Simulation summary

According to BEEF-vdW, Lu₆P₃As₂Bi (space group C2/m) (remark: doubtful: it includes the strain energy of another functional's geometry) has an E_form of -1.30 eV/atom. At the LDA level, the lithium boride LiB (space group P6₃/mmc) shows an E_form of -0.15 eV/atom. According to r2SCAN, V3Al2C2N3 (space group R3m) has an E_form of -0.95 eV/atom. According to LDA, the strontium iridium germanide Sr₂IrGe (space group R3m) has an E_form of -0.49 eV/atom. According to PBEsol, UCo2Ni2In (space group Pm) has an E_form of -0.16 eV/atom. At the PET-OMat-S (machine-learned potential) level, Ti₂Mn₂Co₂GaAl (space group P-4m2) shows an E_form of -0.40 eV/atom. According to r2SCAN, Ge5SSe3Te (space group I4mm) has an E_form of -0.10 eV/atom. At the PBEsol level, Mo3CAs (space group Cmcm) shows an E_form of -0.15 eV/atom. According to MS1, the potassium bismuth selenide KBiSe₂ (space group P4/mbm) has an E_form of -0.48 eV/atom. According to PBEsol, the cesium neptunium iodide Cs₂NpI₆ (space group Fm-3m) has an E_form of -1.32 eV/atom. According to HSE06, Ba2CdSe2F2 (space group P-4m2) has an E_form of -2.61 eV/atom. According to PET-OMAD-S (machine-learned potential), the yttrium scandium thallium selenide YScTl₂Se₄ (space group P2/m) has an E_form of -1.30 eV/atom. At the SCAN+rVV10 level, the calcium silver zinc silicide CaAgZnSi₂ (space group F222) (F222 configuration) (remark: doubtful: it includes the strain energy of another functional's geometry) shows an E_form of -0.33 eV/atom. At the LDA level, the platinum indium tin oxide PtIn₂SnO₆ (space group R3) shows an E_form of -1.53 eV/atom. According to SevenNet-0 (machine-learned potential), Mo₆NiGa intermetallic (space group Pm-3) has an E_form of -0.18 eV/atom. According to RPA@r²SCAN, ZnN₄H₈Cl₂ (space group C2/m) has an E_form of -0.37 eV/atom. At the PET-OMat-S (machine-learned potential) level, NiAgCu₆ intermetallic (space group Pmm2) shows an E_form of 0.07 eV/atom. At the SevenNet-l3i5 (machine-learned potential) level, SrIn2As2 (space group R-3m) shows an E_form of -0.63 eV/atom. According to PBEsol, Ag3In2Sn3 (space group R-3m) has an E_form of 0.05 eV/atom. At the PBEsol level, Ba₃OsSb₂O₆ (space group P-3m1) shows an E_form of -1.65 eV/atom. According to PBEsol, SbPS₂Se₂ (space group P1) has an E_form of -0.14 eV/atom. At the SevenNet-0 (machine-learned potential) level, the hafnium zirconium tin oxide Hf₂ZrSnO₈ (space group I-42m) shows an E_form of -2.99 eV/atom. According to r²SCAN+D3(BJ), GeH₃BCl₅NSi (space group P2₁/m) has an E_form of -0.85 eV/atom. According to PBEsol, the magnesium cadmium zinc oxide Mg₂CdZnO₄ (space group Pm) has an E_form of -1.96 eV/atom. At the PBEsol level, the tungsten telluride W₅Te₈ (space group C2/m) shows an E_form of 0.14 eV/atom. According to PBEsol, RbLiH₂Br₂Cl₂ (space group P1) (remark: doubtful: it relaxed to a cell whose proportions differ from the given one's by over 8%) has an E_form of -1.18 eV/atom. According to MACE-MPA-0 (machine-learned potential), RhAl2 (space group I4/mmm) has an E_form of -0.77 eV/atom. At the PET-OMat-S (machine-learned potential) level, L21 Ni₂VAl shows an E_form of -0.39 eV/atom. According to mBEEF, the indium antimonide InSb (space group P-6m2) has an E_form of 0.13 eV/atom. Experiment gives InSb (zincblende, F-43m) a formation enthalpy of -29.3 kJ/mol (298 K). At the HSE06+D3(BJ) level, the sodium palladium chloride Na₂PdCl₆ (space group R-3) shows an E_form of -1.19 eV/atom. At the PET-MAD-S 1.6 (machine-learned potential) level, Cu8Ge (space group I4/mmm) shows an E_form of 0.02 eV/atom. At the PBEsol level, Co2PtNi3 (space group P3m1) shows an E_form of 0.06 eV/atom.